First-principles data

LAK ΔSCF on r2SCAN geometries gives an O atom (neighbours Ga at 1.83 Å (which has 4 O), In at 2.07 Å (5 O), Zn at 2.31 Å (5 O); 2.54 Å from the defect) at interstitial H (charge -1; as H on metal; nearest metals Zn at 1.6 Å, Zn at 1.8 Å, Ga at 2.8 Å, Ga at 3.0 Å and In at 3.1 Å) in a-InGaZnO4 (cooling rate 3 K/ps) (remark: not checked against measurements; a learned potential made the glass; usually not the lowest form at this charge; without the cell's charged background, about 0.2 eV higher per unit of positive charge) an O 1s chemical shift in binding energy, referenced to the average of all O sites in the defect-free film of -0.81 eV.
HSE06 ΔSCF on r2SCAN+rVV10 geometries gives an O atom (in a molecule with no bond to the surface; bonded to H and C; donating an H bond to O) of intact adsorbed CF3COOH on amorphous SiO2 with 4.1 OH per nm² (coverage 0.69 per nm²) (remark: not checked against measurements; one small patch, and a learned potential made the glass; the surface is metastable, as it has a lower form) an O 1s core-level shift (CLS) from the O with H and C as bonded neighbors in an isolated CF3COOH molecule of -1.25 eV.